With r2SCAN, we obtain for tetragonal Co₂Ni₃ [#139] a mass per unit volume of 9.22 g/cm3, an E_compound − E_competing phases of 8 meV/atom, an atomization energy per atom of 4.69 eV/atom and a DOS at E_F of 0.73 per eV per atom. As measured, Co0.4Ni0.6 (alloy, Fm-3m) has a density of 9 g/cm³ (film, electrodeposited).
Calculations on monoclinic Na₃TbHfO₅ [#15] with r2SCAN yield a mass per unit volume of 6.20 g/cm3.
With r2SCAN, we obtain for triclinic BaIn₂ZrSe₆ [#2] a cell volume per atom of 30.9 Å³/atom.
Calculations on orthorhombic LiFeO₂ (lithium iron(III) oxide) [#43] with HSE06 yield a calculated band gap of 4.66 eV.
With r2SCAN+rVV10, we obtain for trigonal Mn₂Rh₂S₅ [#156] a calculated band gap of 0.33 eV.
With r2SCAN+U, we obtain for rhombohedral LiCo₃Fe₇GeO₁₆ [#160] a bulk elastic modulus of 159 GPa.
With r2SCAN, we obtain for tetragonal SrLaFeTiSiN₃ [#129] a calculated band gap of 0.00 eV.
Calculations on cubic BaI₂ (barium iodide) [#225] with the relaxation of a second structure type (r2SCAN) yield a ΔE_g^DFT (initial phase → rutile phase) of 0.31 eV and a relative change in volume on going to the rutile phase of 18.6 %.
With r2SCAN, we obtain for monoclinic La₃Au₅Si₂ [#6] a mass per unit volume of 10.46 g/cm3, an E_compound − E_competing phases of 28 meV/atom, an atomization energy per atom of 4.67 eV/atom and a DOS at E_F of 0.45 per eV per atom.
With r2SCAN+rVV10, we obtain for tetragonal ScAg₃Sb₂ [#99] a cell volume per atom of 21.7 Å³/atom.
Calculations on the (021) face of orthorhombic PdTiO₄ [#31] with r2SCAN (remark: may be polar) yield a surface energy γ of 1.15 J m-2.
Calculations on RuIrO3 [Pm] with r2SCAN yield a maximum magnetic moment on an individual atom of 0.62 μ_B and an absolute DOS spin polarization at E_F of 1 %.
With r2SCAN, we obtain for rhombohedral Cu₇In₆TiO₁₄ [#148] (remark: the magnetic order is undecided) a magnetic moment of 0.03 μB per atom.
With r2SCAN+U, we obtain for monoclinic Li₂Ni₃O₅ [#12] a modulus of rigidity (G) of 87 GPa and a tensile modulus of 219 GPa.
With r2SCAN+rVV10, we obtain for trigonal InC₂ [#164] a formation energy per atom of 0.03 eV/atom.
Calculations on tetragonal Sr₂RuO₅ [#124] with r2SCAN yield a cell volume per atom of 14.9 Å³/atom.
Calculations on orthorhombic KNaBa₂CrRu₂TaO₁₂ [#67] with r2SCAN (remark: the magnetic order is undecided) yield a magnetic moment of 0.15 μB per atom.
Calculations on trigonal Zn₃AlAs₃ [#156] with r2SCAN+rVV10 yield a magnetic moment of 0.00 μB per atom.
With r2SCAN, we obtain for orthorhombic FeGaB [#65] a formation energy per atom of -0.15 eV/atom.
Calculations on tetragonal TiGeMoO₆ [#113] with HSE06 yield a magnetic moment of 0.00 μB per atom.
Calculations on NbV6W2 [P-3m1] with r2SCAN yield a magnetic moment of 0.00 μB per atom.
With r2SCAN, we obtain for tetragonal LiPt₂Al [#139] (species: H2) an exothermicity of the H₂ uptake reaction of 0.22 eV per molecule and a H₂ mass uptake (step 1) of 0.71 %.
With r2SCAN, we obtain for tetragonal MnTiNbN₂ [#129] a maximum magnetic moment on an individual atom of 2.61 μ_B, a magnetization of 0.00 T, an absolute DOS spin polarization at E_F of 0.00 % and an energetic preference for ferromagnetism over the lowest-lying alternative ordering of -130 meV per magnetic atom.
With r2SCAN, we obtain for HfCoP [Pnma] a modulus of rigidity (G) of 131 GPa and a tensile modulus of 329 GPa.